Simulation summary

CdBaSb (C2/m, No. 12) by r²SCAN -> calculated density 5.70 g/cm^3, E_compound − E_competing phases 23 meV/atom, cohesive energy E_c 2.77 eV/atom
Sr5Cr4O9 (I-4m2) by r²SCAN -> calculated density 5.00 g/cm^3, E_compound − E_competing phases 76 meV/atom, cohesive energy E_c 5.22 eV/atom
BaV2Sb2 (I4/mmm), no spin by r²SCAN+rVV10 -> calculated density 6.48 g/cm^3, cohesive energy E_c 3.98 eV/atom, Fermi-level density of states 0.82 per eV per atom
Al3RbTeO8 (R-3m, No. 166) by r²SCAN+rVV10 -> calculated density 3.58 g/cm^3, E_compound − E_competing phases 122 meV/atom, cohesive energy E_c 5.32 eV/atom
CdTl2O2 (R-3m, No. 166) by r²SCAN+rVV10 -> calculated density 9.91 g/cm^3, E_compound − E_competing phases 9 meV/atom, cohesive energy E_c 3.25 eV/atom
ZrNCl (R-3m, No. 166) by rev-vdW-DF2 -> calculated density 4.48 g/cm^3, E_compound − E_competing phases -178 meV/atom
Nd2O3 (Pmmn, No. 59) by r²SCAN -> calculated density 7.16 g/cm^3; vs experiment: Nd2O3 (P-3m1): density 7.24 g/cm³
Fe2CdSe4 (P222, No. 16) by r²SCAN+rVV10 -> calculated density 4.92 g/cm^3, cohesive energy E_c 3.54 eV/atom
PaCa2Si6 (P-3m1, No. 164) by PBEsol -> calculated density 4.19 g/cm^3, Fermi-level density of states 0.82 per eV per atom
K3PdC3N3 (P-62m, No. 189) by r²SCAN -> calculated density 2.31 g/cm^3, E_compound − E_competing phases 69 meV/atom, cohesive energy E_c 4.77 eV/atom
orthorhombic HgO by r²SCAN -> calculated density 10.74 g/cm^3, cohesive energy E_c 2.05 eV/atom; vs experiment: density 11.1 g/cm³ (montroydite), cohesive energy 401.32 kJ/mol (298 K)
AlTi4As (I422, No. 97) by r²SCAN -> calculated density 4.99 g/cm^3, E_compound − E_competing phases 59 meV/atom, cohesive energy E_c 4.78 eV/atom, Fermi-level density of states 0.43 per eV per atom
BiCd (R-3m, No. 166) by r²SCAN -> calculated density 7.33 g/cm^3, cohesive energy E_c 1.59 eV/atom, Fermi-level density of states 0.21 per eV per atom
MnMgS2 (R-3m, No. 166) by r²SCAN -> calculated density 3.37 g/cm^3, E_compound − E_competing phases 36 meV/atom, cohesive energy E_c 4.07 eV/atom
SmZn3 (P63/mmc) by PBE -> calculated density 7.32 g/cm^3, E_compound − E_competing phases 36 meV/atom, Fermi-level density of states 0.58 per eV per atom
MoTi5Sb2 (P-4m2, No. 115) by r²SCAN -> calculated density 6.91 g/cm^3, E_compound − E_competing phases 32 meV/atom, cohesive energy E_c 4.68 eV/atom, Fermi-level density of states 0.78 per eV per atom
CsUTeSe (R-3m) by PBE -> calculated density 6.55 g/cm^3, E_compound − E_competing phases 11 meV/atom, cohesive energy E_c 4.03 eV/atom, Fermi-level density of states 1.00 per eV per atom
KPt2S3 (R-3m) by r²SCAN -> calculated density 6.27 g/cm^3, E_compound − E_competing phases -49 meV/atom, cohesive energy E_c 4.32 eV/atom; vs experiment: KPt2S3 (phase not stated): density 6.44 g/cm³ (288 K)
Co3NiMgO8 (R3m, No. 160) by r²SCAN+U -> calculated density 4.88 g/cm^3, E_compound − E_competing phases 101 meV/atom
KSiBO4 (P63, No. 173) by PBE -> calculated density 2.80 g/cm^3, E_compound − E_competing phases 41 meV/atom, cohesive energy E_c 5.94 eV/atom
Eu2PBr (R-3m, No. 166) by r²SCAN -> calculated density 5.91 g/cm^3, E_compound − E_competing phases -51 meV/atom, cohesive energy E_c 4.09 eV/atom, Fermi-level density of states 0.36 per eV per atom
Bi3Ba4 (I-43d, No. 220) by r²SCAN -> calculated density 6.42 g/cm^3, cohesive energy E_c 3.30 eV/atom, Fermi-level density of states 1.06 per eV per atom
Zn4Rh5Lu (Cmmm, No. 65) by r²SCAN -> calculated density 11.06 g/cm^3, E_compound − E_competing phases 21 meV/atom, cohesive energy E_c 4.29 eV/atom, Fermi-level density of states 0.42 per eV per atom
LuAsS (P4/nmm, No. 129) by r²SCAN -> calculated density 7.98 g/cm^3, E_compound − E_competing phases -1 meV/atom, cohesive energy E_c 5.05 eV/atom, Fermi-level density of states 0.07 per eV per atom
Mn2Cl5 (C2/c, No. 15) by r²SCAN+U+rVV10 -> calculated density 3.07 g/cm^3, E_compound − E_competing phases 51 meV/atom, Fermi-level density of states 0.41 per eV per atom
MnCuTe2 (I-42d, No. 122) by r²SCAN -> calculated density 5.60 g/cm^3, cohesive energy E_c 3.21 eV/atom, Fermi-level density of states 0.41 per eV per atom
Re2Sc (P63/mmc, No. 194) by PBE -> calculated density 13.31 g/cm^3, E_compound − E_competing phases -160 meV/atom, cohesive energy E_c 6.94 eV/atom, Fermi-level density of states 0.75 per eV per atom
Sr5Co2Fe2O11 (I4/mmm) by r²SCAN+U -> calculated density 5.23 g/cm^3, E_compound − E_competing phases 33 meV/atom
SbAsF8 (P1, No. 1) by r²SCAN+D3 -> calculated density 3.78 g/cm^3, E_compound − E_competing phases 15 meV/atom
Sr2FeSnO6 (P21/c) by r²SCAN+U -> calculated density 5.96 g/cm^3, E_compound − E_competing phases 55 meV/atom, Fermi-level density of states 0.14 per eV per atom
HfLi2P2 (P-3m1, No. 164) by r²SCAN -> calculated density 5.04 g/cm^3, cohesive energy E_c 4.33 eV/atom, Fermi-level density of states 0.02 per eV per atom
U3P3S (R-3, No. 148) by r²SCAN -> calculated density 9.54 g/cm^3, E_compound − E_competing phases 78 meV/atom, cohesive energy E_c 5.54 eV/atom, Fermi-level density of states 0.49 per eV per atom